First-principles data

HSE06 on r²SCAN geometries predicts that vanadium on a silicon site at an antiphase domain boundary lying on (110) in carborundum (SiC) (F4̄3m) (translated along the interface relative to the ideal geometry, total charge +1) (remark: not checked against measurements) has a segregation energy (on the site nearest the fault plane, negative if bound) of -0.200 eV and a segregation energy (on the lowest site near the fault, negative if bound) of -0.355 eV.
rev-vdW-DF2 gives one carbon atom incorporated on the silicon sublattice in the outermost plane of the silicon-terminated (111) face of NiSi₂ (carbon relaxes away from the ideal site) (remark: this method missed its lab check on pure metals; reference state: a whole plane shifted sideways, so it may depend on the slab's size) a segregation energy (from the like site 4.6 Å deep, negative if this site is favored) of -0.53 eV.
BEEF-vdW on rescaled rev-vdW-DF2 geometries predicts that Ni-terminated δ-Ni₂Si(100) with Ta substituted for one Ni atom 0.7 Å below the surface (indexed with b < a < c) (remark: the same calculation in rev-vdW-DF2 missed its lab check on pure metals; a host atom moved far off its site; reference state: a whole plane shifted sideways, so it may depend on the slab's size) has a segregation energy (from the like site 3.8 Å deep, negative if this site is favored) of 0.18 eV.
DFT-r2SCAN gives As solute atom at an Te lattice site, coherent TB on (111), in cadmium(II) telluride (CdTe) (F4̄3m) (rotational twin, charge state -1) (remark: not checked against measurements) a segregation energy (on the site nearest the fault plane, negative if bound, from the side of the polar fault on which the guest's energy is lower) of 0.017 eV and a segregation energy (on the lowest site near the fault, negative if bound, from the side of the polar fault on which the guest's energy is lower) of 0.008 eV.
PBEsol on r²SCAN geometries gives Pb_Pt at the (111) intrinsic stacking fault in platinum (Pt) (Fm3̄m) (remark: not checked against measurements) a segregation energy (on the site nearest the fault plane, negative if bound) of -0.249 eV.
DFT-r2SCAN gives Tl on In's site at the antiphase boundary on (110) in InP (F-43m) (after sliding sideways from the ideal structure, charge 0) (remark: not checked against measurements) a segregation energy (on the site nearest the fault plane, negative if bound) of -0.307 eV.
RPBE on r²SCAN geometries predicts that the Ru vacancy at the top of the slip by [001] on (110) in RuAl (Pm-3m) (remark: not checked against measurements; the reference site may not be converged; the straight path's top, though a path that relaxes sideways is lower) has a segregation energy (on the site nearest the fault plane, negative if bound) of -0.605 eV.
RPBE on r²SCAN geometries gives Cu-site Co at the energy barrier top for 1/6[112̄] shear on (111) in copper (Cu) (Fm3̄m) (remark: not checked against measurements) a segregation energy (on the site nearest the fault plane, negative if bound) of 0.036 eV and a segregation energy (on the lowest site near the fault, negative if bound) of -0.003 eV.